Q: What does r2SCAN meta-GGA give for Ca₄IrPt (C2/c, no. 15)?
A: The shortest distance between two atoms is 2.875 Å.

Q: What does HSE06 hybrid DFT give for Tl2HfSe3 (P21/m)?
A: The shortest distance between two atoms is 2.588 Å.

Q: What does HSE06 hybrid DFT give for Cd5SSeTe3 (Cm)?
A: The shortest distance between two atoms is 2.564 Å.

Q: What does r2SCAN meta-GGA give for AgAs₂ (P2₁/c, no. 14)?
A: The shortest distance between two atoms is 2.441 Å.

Task: estimate the r2SCAN meta-GGA result for Sr₃In₄Ge₂ (C2/m, no. 12).
Answer: shortest distance between two atoms 2.798 Å

Q: What does r2SCAN meta-GGA give for Ti₄Nb₂CN₅ (C2/m, no. 12)?
A: The shortest distance between two atoms is 2.105 Å.

Q: What does HSE06 hybrid DFT give for YAgSSe (P2₁, no. 4)?
A: The shortest distance between two atoms is 2.627 Å.

Q: What does HSE06 hybrid DFT give for Sc₄GeO₈ (C2/m, no. 12)?
A: The shortest distance between two atoms is 1.873 Å.

Q: What does HSE06 hybrid DFT give for Rb₂LiTiCl₆ (P-3m1, no. 164) (remark: doubtful: the cells may differ in a second way, such as a distortion that only some of them made, so their differences needn't come from the stated change)?
A: The shortest distance between two atoms is 2.424 Å.

Q: What does HSE06 hybrid DFT give for Al2Si2O7 (P21/c)?
A: The shortest distance between two atoms is 1.587 Å.

Task: estimate the DFT (PBEsol) result for SrCaAg (C2/m, no. 12).
Answer: shortest distance between two atoms 2.926 Å

Q: What does r2SCAN meta-GGA give for Y8RuCu2 (C2/m)?
A: The shortest distance between two atoms is 2.732 Å.